{"compound": "Pt3TeSe4S", "space_group": "Cm, No. 8", "method": "PET-OMat-S (machine-learned potential)", "remark": "doubtful: it includes the strain energy of another functional's geometry", "alloy formation enthalpy from the Cm parent compounds Pt3TeS5 and Pt3TeSe5 [meV per atom]": 5.146}